Simulation summary

Task: estimate the GGA-PBEsol result for Te₂TlY (I4/mcm).
Answer: formation energy per atom -0.8 eV/atom

Task: estimate the MACE-MPA-0 (machine-learned potential) result for CoPtGe2 (P21) (remark: doubtful: it relaxed to a cell whose proportions differ from the given one's by over 8%).
Answer: formation energy per atom -0.2 eV/atom

Q: What does GGA-PBE give for MoTe₈W₃ (Pm) (remark: doubtful: it includes the strain energy of another functional's geometry)?
A: The formation energy per atom is 0.0 eV/atom.

Task: estimate the PET-OMat-S (machine-learned potential) result for Na2BaSi4 (Ima2).
Answer: formation energy per atom -0.2 eV/atom